First-principles data

clean Ru(0001) vs. amorphous SiO₂ with 4.1 OH/nm², initial uptake of Si(NCO)4 with no inhibitor, p_precursor = 10 Pa
functional: transition-state theory on rev-vdW-DF2//r²SCAN+rVV10 (no better than guessing on published processes)
remark: this method missed its lab check on sticking probabilities; first steps on ideal surfaces, not a film's selectivity; one patch of a glass that a learned potential made; the reference surface relaxed to a lower form; the slab has a lower form; this approach missed its lab check on selectivity; uptake on Ru(0001) may be too high
log10[uptake rate on Ru(0001) / uptake rate on SiO₂] at 150 °C: 11.0
log10[uptake rate on Ru(0001) / uptake rate on SiO₂] at 250 °C: 10.4